DFT results

We ran r2SCAN+U on monoclinic La$_{2}$CuMnO$_{6}$ (C2/m, no. 12) and found that its density is 6.93 g/cm³. We ran r2SCAN+rVV10 on FeC6O2N6H8 (C2/m) and found that its density is 1.73 g/cm³.